DFT results

According to MS0, In2Ga5P4As3 in Cm (remark: doubtful: it includes the strain energy of another functional's geometry) has a ΔE_f of -0.34 eV atom⁻¹.
At the r2SCAN level, Si4GeSn3 in Cmm2 shows a ΔE_f of 0.14 eV atom⁻¹.
At the r2SCAN level, TlIn4I2Br3 in Imm2 shows a ΔE_f of -0.77 eV atom⁻¹.
According to BEEF-vdW, ZrZn2Ga in P4/mmm (remark: doubtful: it includes the strain energy of another functional's geometry) has a ΔE_f of -0.41 eV atom⁻¹.
At the HSE06 level, Co2AlGe2 in P-3m1 shows a ΔE_f of -0.10 eV atom⁻¹.
According to rSCAN, K2PtC2 in P-3m1 has a ΔE_f of -0.20 eV atom⁻¹.
According to PET-OMat-S (machine-learned potential), PbCd2Hg2Se5 in I-4m2 has a ΔE_f of -0.39 eV atom⁻¹.
At the LDA level, TiNbGe in P-62m (remark: doubtful: it includes the strain energy of another functional's geometry) shows a ΔE_f of -0.61 eV atom⁻¹.